Task: estimate the rVV10 result for InSiTe$_{3}$ (C2/m, monoclinic) (remark: doubtful).
Answer: harmonic mean of the directional hole effective masses 0.400 m_0